Computed values

LDA run on BiMgCaCl (space group R-3m) finished: harmonic average of the effective mass of holes over crystal directions = 0.291 m_0